a bilayer of PtSSe (S-Pt-Se from the bottom) sliding from AbC AcB to AbC BaC stacking (sites lettered from the bottom, anions in capitals) was studied in r²SCAN+rVV10 (remark: not checked against measurements), where its magnitude of the electrostatic potential difference between the vacua on either side of a lone PtSSe layer on this lattice equals 0.737 V, its change in the potential step ΔV = V(vacuum above) − V(vacuum below) equals -179.7 mV, its switchable 2D sheet polarization (half the size of the change in dipole per area normal to the plane) equals 0.795 pC/m, its E<sub>b</sub> (AbC BaC stacking) equals 20.57 meV/Å², its sliding energy barrier per unit cell out of AbC BaC stacking equals 28.68 meV per unit cell and its sliding energy barrier per unit area, starting from AbC BaC stacking equals 2.546 meV/Å².